{"formula": "Be on Ge(001)", "xc": "r²SCAN with HSE06 band edges", "Schottky barrier to the conduction band [eV]": 0.684, "Schottky barrier to the valence band [eV]": -0.0310}
{"formula": "P6/mmm LaGa2(0001) on P-62m CaP(10-10)", "xc": "r²SCAN+rVV10 with HSE06 band edges", "remark": "this method failed a lab check: a barrier's change between two metals on one substrate", "Schottky barrier to the conduction band [eV]": 0.408, "Schottky barrier to the valence band [eV]": 0.619}
{"formula": "VN(100) (Fm3̄m)/SrMg₂Sb₂(0001) (P3̄m1) interface", "xc": "r²SCAN+rVV10 with HSE06 band edges", "remark": "this method failed a lab check: a barrier's change between two metals on one substrate", "Schottky barrier to the conduction band [eV]": 0.897, "Schottky barrier to the valence band [eV]": 0.398}
{"formula": "Fm-3m Cu(110) on R3m BaTiO3(11-20)", "xc": "r²SCAN+rVV10 with HSE06 band edges", "remark": "this method failed a lab check: a barrier's change between two metals on one substrate", "Schottky barrier to the conduction band [eV]": 0.211, "Schottky barrier to the valence band [eV]": 3.46}
{"formula": "Ni₃S₂(011̄2) (R32)/BaZnO₂(101̄2) (P3₁21) interface, fit 2", "xc": "r²SCAN+rVV10 with HSE06 band edges", "remark": "this method failed a lab check: a barrier's change between two metals on one substrate", "Schottky barrier to the conduction band [eV]": 1.02, "Schottky barrier to the valence band [eV]": 2.96}
{"formula": "Mo(110) coating on ZrO₂(100) (polar orthorhombic hafnia structure)", "xc": "r²SCAN+rVV10 with HSE06 band edges", "Schottky barrier to the conduction band [eV]": 1.22}
{"formula": "I4/mmm Pt2Si(112) on P213 ZrOS(110)", "xc": "r²SCAN+rVV10 with HSE06 band edges", "remark": "this method failed a lab check: a barrier's change between two metals on one substrate", "Schottky barrier to the conduction band [eV]": 1.11, "Schottky barrier to the valence band [eV]": 2.37}
{"formula": "P63/mmc TaS2(0001) on R-3m KNdS2(10-14)", "xc": "r²SCAN+rVV10 with HSE06 band edges", "remark": "this method failed a lab check: a barrier's change between two metals on one substrate; 4f levels left out", "Schottky barrier to the conduction band [eV]": 2.72, "Schottky barrier to the valence band [eV]": 0.352}
{"formula": "SrAg₅(101̄0) (P6/mmm)/Pb₂O₃(102̄) (P2₁/c) interface", "xc": "r²SCAN+rVV10 with HSE06 band edges", "remark": "this method failed a lab check: a barrier's change between two metals on one substrate", "Schottky barrier to the conduction band [eV]": 0.266, "Schottky barrier to the valence band [eV]": 1.72}
{"formula": "TiRu(100) (Pm3̄m)/Cu₂CdSiS₄(010) (Pmn2₁) interface", "xc": "r²SCAN+rVV10 with HSE06 band edges", "remark": "this method failed a lab check: a barrier's change between two metals on one substrate", "Schottky barrier to the conduction band [eV]": 1.54, "Schottky barrier to the valence band [eV]": 0.819}
{"formula": "Au(111) (Fm3̄m)/Ba₄Ta₂O₉(0001) (P6₃/m) interface", "xc": "r²SCAN+rVV10 with HSE06 band edges", "remark": "this method failed a lab check: a barrier's change between two metals on one substrate", "Schottky barrier to the conduction band [eV]": 4.77, "Schottky barrier to the valence band [eV]": 0.834}
{"formula": "I41md NbAs(001) on I-42d CdSnP2(110)", "xc": "r²SCAN+rVV10 with HSE06 band edges", "remark": "this method failed a lab check: a barrier's change between two metals on one substrate", "Schottky barrier to the conduction band [eV]": 0.456, "Schottky barrier to the valence band [eV]": 0.743}